Zn$_{3}$CuO$_{4}$ (P$\bar{4}$3m, no. 215)
functional: PBEsol+SOC
remark: doubtful: the average over energy may be far from the value at the Fermi level itself, and can even change the other way
density of states within about 0.2 eV of the Fermi energy: 0.609 states/eV per atom

C$_{46}$H$_{26}$Br$_{6}$N$_{8}$O$_{12}$ (P$\bar{1}$, no. 2), at 3 GPa
functional: rVV10
maximum first-shell N–neighbour separation r$_{max}$: 1.353 Å
volume change: -12.62 %

calcium ferrite-type NaTi$_{2}$O$_{4}$
functional: LAK
remark: doubtful: it includes the strain energy of another functional's geometry
formation energy per atom: -3.11 eV per atom

Nb2TiTa2C5 (R3m)
functional: SevenNet-l3i5 (machine-learned potential)
remark: without LO-TO splitting
highest Γ-point phonon frequency: 647 cm^-1